{"compound": "(110)-oriented AgRuScY surface", "space_group": "P4mm", "system": "4.7 Å film", "method": "HSE06", "remark": "doubtful: it includes the strain energy of another functional's geometry", "surface energy [J/m²]": 1.31}
{"compound": "NiRhLaP2", "space_group": "Cmme", "system": "Co_Ni, 1 in 6", "method": "PBEsol", "substitution energy [eV]": -0.17}
{"compound": "Ag5Sn", "space_group": "R32", "method": "SevenNet-0 (machine-learned potential)", "elastic constant C44 [GPa]": 14.53, "Poisson's ratio (Hill average)": 0.410}
{"compound": "Bi3SbSi6S18", "space_group": "P3", "method": "DSH", "computed band gap [eV]": 3.20}
{"compound": "β1-AlCu3", "space_group": "Fm-3m", "system": "Mn_Al, 1 in 8", "method": "PET-OMat-S (machine-learned potential)", "substitution energy [eV]": 1.17}
{"compound": "Ag2NaCl3", "space_group": "I4/mmm", "method": "PET-OMAD-S+D3(BJ) (machine-learned potential)", "remark": "without LO-TO splitting", "highest zone-center phonon frequency [cm⁻¹]": 221}
{"compound": "In4Cu3Ni5", "space_group": "P2/m", "method": "r2SCAN+rVV10", "density of states within about 0.4 eV of the Fermi level [states/eV per atom]": 0.487}
{"compound": "Mg2Ca6N", "space_group": "Fm-3m", "system": "v_N^{0}, 36-atom cell", "method": "LDA", "density of states within about 0.4 eV of the Fermi level [states/eV per atom]": 0.875}
{"compound": "WP2", "space_group": "C2/m", "system": "(100) surface, 11.1 Å film", "method": "SCAN+rVV10", "remark": "doubtful: it includes the strain energy of another functional's geometry", "surface energy [J/m²]": 1.89}
{"compound": "(100)-oriented Zr2Hf2CN surface", "space_group": "Cmmm", "system": "11.3 Å film", "method": "PBEsol", "density of states within about 0.2 eV of the Fermi level [states/eV per atom]": 0.746}
{"compound": "Ti8C3P2N3", "space_group": "P-3m1", "method": "HSE06", "density of states within about 0.4 eV of the Fermi level [states/eV per atom]": 0.234, "shear modulus (Hill average) [GPa]": 173.1, "Young's modulus (Hill average) [GPa]": 421.3, "elastic constant C11 [GPa]": 442.7, "elastic constant C12 [GPa]": 135.1, "elastic constant C13 [GPa]": 150.3}
{"compound": "(010)-oriented Ag5Au7 surface", "space_group": "C2/m", "system": "4.3 Å film", "method": "HSE06", "remark": "doubtful: it includes the strain energy of another functional's geometry", "surface energy [J/m²]": 1.01}
{"compound": "(110)-oriented Al2NiPt surface", "space_group": "Fm-3m", "system": "10.5 Å film", "method": "r²SCAN", "surface energy [J/m²]": 1.42}
{"compound": "(100)-oriented SnPdRh2 surface", "space_group": "I4/mmm", "system": "6.1 Å film", "method": "PBEsol", "density of states within about 0.2 eV of the Fermi level [states/eV per atom]": 1.332}
{"compound": "(100)-oriented V5Si surface", "space_group": "Cmmm", "system": "8.1 Å film", "method": "r²SCAN", "density of states within about 0.2 eV of the Fermi level [states/eV per atom]": 0.905}
{"compound": "MgZrN2", "space_group": "I41/amd", "system": "(101) surface, 16.0 Å film", "method": "r2SCAN+SOC", "electron affinity [eV]": 2.91}